{"compound": "potassium barium thorium sulfide K2BaThS4", "space_group": "P2/m", "system": "Br-on-S substitution (next to 2 Ba, 3 K and 1 Th), site fraction 1/16", "method": "DFT-PBEsol", "substitution energy E_sub [eV]": 0.5}
{"compound": "CsKO", "space_group": "C2/m", "system": "(001) surface, 13.5 Å film", "method": "GAM", "ionization potential (IP) [eV]": 2.0}
{"compound": "SnPS3", "space_group": "R-3", "system": "sheet, 2-layer-thick film", "method": "r2SCAN+rVV10", "average nearest-neighbour interatomic distance [Å]": 2.201, "out-of-plane distance between the outermost atoms [Å]": 9.770, "average interlayer distance d [Å]": 6.439}
{"compound": "WTiO4", "space_group": "P21212", "system": "(010) surface, 9.9 Å film", "method": "DFT-r2SCAN", "average nearest-neighbour interatomic distance [Å]": 1.873, "film thickness measured between the outermost atomic centers [Å]": 9.293, "shortest interatomic contact [Å]": 1.771}
{"compound": "lanthanum gallium chloride La3Ga4Cl", "space_group": "I4/mcm", "system": "In-on-Ga substitution, site fraction 1/16", "method": "AM05", "remark": "doubtful: it includes the strain energy of another functional's geometry", "substitution energy E_sub [eV]": 0.4}
{"compound": "Zr-Ti-Co-Pd compound ZrTiCoPd", "system": "(110) film, roughly 8 angstroms thick, using the ordered phase's crystallographic axes, outermost cobalt atoms replaced by iridium", "method": "DFT-PBEsol", "average nearest-neighbour interatomic distance [Å]": 2.576, "out-of-plane distance between the outermost atoms [Å]": 6.557, "distance from a substituted site to the nearest host atom in the film [Å]": 2.486}
{"compound": "ScGeSe3", "space_group": "Cmc21", "system": "sheet, 2-layer-thick film", "method": "rVV10", "remark": "doubtful", "vacuum work function [eV]": 5.7}
{"compound": "lanthanum(III) tungstate", "space_group": "C2/c", "system": "Bi-on-W substitution (4-fold site), site fraction 1/6", "method": "HISS", "calculated largest E_g near the Fermi energy [eV]": 3.109, "calculated energy gap between occupied and unoccupied states [eV]": 0.000, "total spin moment m_s of the cell [Bohr magnetons]": 1, "maximum site-projected spin moment [Bohr magnetons]": 0.252}
{"compound": "Ba-La-Au-Zn compound BaLaAu2Zn2", "space_group": "P-3m1", "method": "LAK", "density of states within about 0.4 eV of the Fermi energy [states/eV per atom]": 0.700}
{"compound": "titanium telluride Ti5Te4", "space_group": "I4/m", "system": "(110) face, 14.3 Å thick layer", "method": "DFT-r2SCAN", "surface energy per unit area [J m-2]": 0.4}
{"compound": "Mg4TiSiO8", "space_group": "C2/m", "system": "neutral O self-interstitial, 28-atom supercell, elemental reference states", "method": "r2SCAN+D3(BJ)-ATM", "ΔE_f [eV]": 1.2}
{"compound": "GeBiTe3", "space_group": "P-31m", "system": "Pb-on-Bi substitution, site fraction 1/6", "method": "PET-OMAD-S+D3(BJ) (machine-learned potential)", "substitution energy E_sub [eV]": 0.0}